Calculations on a surface Ge atom (bonded to 3 Ge, and to Ga of the adsorbate; 0.1 Å above the adsorbate-free surface's top heavy atom) beside the adsorbed product of the step Ge-H* + GaMe3 → Ge-GaMe2* + CH4 on Ge(100)-(2×1) with two H atoms per dimer, one at each end (at a coverage of 0.78/nm²) with PBEsol ΔSCF on r2SCAN+rVV10 geometries (remark: its lab check passed, but had no case like this; a 3p hole stands in for the 3d one; the product may have lower forms) yield a core-level Ge 3d5/2 binding energy (from the vacuum level of the adsorbate-free surface, calibrated to one measured line) of 33.54 eV and a core-level Ge 3d5/2 binding-energy shift (relative to the substrate's own line) of -0.17 eV.